Calculated properties

Within HSE06-D3(BJ)//r²SCAN+rVV10, the reaction H2(g) + Cl* → H* + HCl(g) (exchange with a surface group; the molecule's H atom bonds to the surface group's Cl atom, and the rest of the molecule stays on the surface) at a surface In atom on otherwise clean InP(111)A-2×2 (a neighbouring P bears H, 1.80 nm² cell) (remark: not checked against measurements; that state lies past the path's highest saddle) is found to have an energy of adsorption before reaction, with negative values for bound states of -0.12 eV.
Sb-doped MgZnO<sub>2</sub> (Pmc2₁) with 3.12% of the Zn sites replaced by Sb (6.6×10²⁰ cm⁻³) (ordered alloy host, neutral periodic dopants, undoped r2SCAN lattice kept, Wyckoff site symmetry m, no SOC) was studied in TASK on r²SCAN geometries (remark: not checked against measurements; another form is close in energy, and other methods may prefer it; one dopant per cell can't show mixed charge states), where its n/N<sub>D</sub> equals 1.
Cl_O in the TiN(001)/a-Ta<sub>2</sub>O<sub>5</sub>/TiN(001) stack with 5.2 excess O per nm² (mixed Ta/Ti site (1 Ta, 1 Ti), 2.2 Å from the electrode's outermost plane at interface 1, 8.6×10¹³ cm⁻²) was studied in PBEsol (remark: one site in one model; not checked against measurements), where its E<sub>f</sub>(E<sub>F</sub>,electrode) relative to molecular Cl<sub>2</sub> and molecular O<sub>2</sub> equals 2.60 eV.
an interstitial Ca atom in hydrogenated amorphous silicon containing 10 at.% hydrogen (most stable site in each amorphous cell, cell-averaged) was studied in DD-PBE0 on r²SCAN geometries (remark: not checked against measurements; a learned potential made the glass), where its trap level E<sub>t</sub> − E<sub>v</sub> (2+/0) equals 0.59 eV.